DFT results

Y5Zr3N8 [R-3m], S_i
functional: r²SCAN
change in total cell magnetisation on addition of one sulfur atom: 0.00 μ_B

La2AgIn8 [P4/mmm], S_i
functional: r²SCAN
change in total cell magnetisation on addition of one sulfur atom: 0.00 μ_B

YHf3N4 [P63/mmc], S_i
functional: r²SCAN
change in total cell magnetisation on addition of one sulfur atom: 0.00 μ_B

rocksalt indium(III) arsenide, S_i
functional: r²SCAN
change in total cell magnetisation on addition of one sulfur atom: 0.00 μ_B